DFT results

(111) face of silicon with F at a coverage of 2.6 nm⁻² substituting for H in an original termination of one H per outermost atom, recoil ejection of SiF from the surface, entire SiF fragment knocked perpendicularly away from the surface, initially held by 3 Si–Si bonds with its Si atom 1.62 Å lower than the highest atom, lateral cell area 1.15 nm², 0 K by r2SCAN (remark: this method missed its lab check on differences between elements' cohesive energies) -> frozen-fragment dissociation energy for loss of neutral SiF 6.27 eV
slab of Si<sub>0.5</sub>Ge<sub>0.5</sub>(100)-(2×1) with each dimer atom capped by a single H and HCl subsequently added at an areal density of 1.6 nm⁻², recoil ejection of GeH2 from the surface, kick along the outward normal to the group GeH2 as a whole, which has 1 Ge-Ge and 1 Ge-Si bonds to the surface and whose Ge lies 1.82 Å below the highest atom, 1.22 nm² cell at 0 K by r2SCAN (remark: not checked against measurements) -> frozen-fragment dissociation energy for loss of neutral GeH<sub>2</sub> 4.37 eV
bare wurtzite ZnO(10-10), recoil ejection of O from the surface, outward normal impulse on an outermost oxygen atom bound to the surface via 3 zinc neighbors, 1.34 nm² simulation cell at 0 K by RPBE on r2SCAN geometries (remark: not checked against measurements) -> frozen-geometry removal energy E<sub>rem</sub> of neutral O 5.47 eV
initially bare W(110), then modified (added Cl: 3.5 per nm²), recoil ejection of Cl from the surface, kick along the outward normal to the Cl atom, which has 3 Cl-W bonds to the surface and is outermost, 0.85 nm² cell at 0 K by RPBE on r2SCAN geometries (remark: the same calculation in r2SCAN missed its lab check on differences between elements' cohesive energies) -> frozen-geometry removal energy E<sub>rem</sub> of neutral Cl 3.77 eV
α-quartz SiO2(0001) with 9.7 geminal silanols per nm², recoil ejection of O from the surface, momentum imparted along the outward normal to O lying 1.51 Å below the uppermost atom and held to the surface by 2 O-Si bonds, 1.44 nm² surface cell at 0 K by r2SCAN (remark: not checked against measurements) -> frozen-geometry removal energy E<sub>rem</sub> of neutral O 9.58 eV
fluorinated monoclinic ZrO2(-111), with 18.0 F per nm², recoil ejection of O from the surface, kick along the outward normal to the O atom, which has 3 O-Zr bonds to the surface and lies 1.89 Å below the highest atom, 1.33 nm² cell at 0 K by PBEsol on r2SCAN geometries (remark: not checked against measurements) -> frozen-geometry removal energy E<sub>rem</sub> of neutral O 9.85 eV
initially clean Cu(111) surface with H at a coverage of 6.1 × 10¹⁴ cm⁻², recoil ejection of H from the surface, outward normal impulse on an outermost hydrogen atom bound to the surface via 3 copper neighbors, 0.66 nm² simulation cell at 0 K by RPBE on r2SCAN geometries (remark: the same calculation in r2SCAN missed its lab check on differences between elements' cohesive energies) -> frozen-geometry removal energy E<sub>rem</sub> of neutral H 2.40 eV
chlorinated monoclinic HfO2(-111), with 2.3 terminal Cl and 6.9 bridging Cl per nm², recoil ejection of Cl from the surface, kick 25° from the outward normal at a random open azimuth to the Cl atom, which has 1 Cl-Hf bond to the surface and is outermost, 1.31 nm² cell at 0 K by HSE06 on r2SCAN geometries (remark: not checked against measurements) -> frozen-geometry removal energy E<sub>rem</sub> of neutral Cl 5.23 eV
β-Si<sub>3</sub>N<sub>4</sub>(10-10) with NH<sub>2</sub> and NH coverages of 4.5 and 4.5 nm⁻², recoil ejection of H from the surface, topmost H, bonded to 1 surface N atom, initial velocity along the outward normal, 1.32 nm² supercell, T = 0 K by r2SCAN+rVV10 on r2SCAN geometries (remark: not checked against measurements) -> frozen-geometry removal energy E<sub>rem</sub> of neutral H 4.82 eV
clean Mo(211), recoil ejection of Mo from the surface, kick along the outward normal to the Mo atom, which has 8 Mo-Mo bonds to the surface and is outermost, 0.97 nm² cell at 0 K by r2SCAN (remark: this method missed its lab check on differences between elements' cohesive energies) -> frozen-geometry removal energy E<sub>rem</sub> of neutral Mo 6.85 eV
clean Al(111), recoil ejection of Al from the surface, kick 25° from the outward normal at a random open azimuth to the Al atom, which has 9 Al-Al bonds to the surface and is outermost, 0.83 nm² cell at 0 K by r2SCAN+rVV10 on r2SCAN geometries (remark: the same calculation in r2SCAN missed its lab check on differences between elements' cohesive energies) -> frozen-geometry removal energy E<sub>rem</sub> of neutral Al 4.36 eV
pristine ZrN(100), recoil ejection of N from the surface, outward normal impulse on an outermost nitrogen atom bound to the surface via 5 zirconium neighbors, 0.84 nm² simulation cell at 0 K by PBEsol on r2SCAN geometries (remark: not checked against measurements) -> frozen-geometry removal energy E<sub>rem</sub> of neutral N 9.02 eV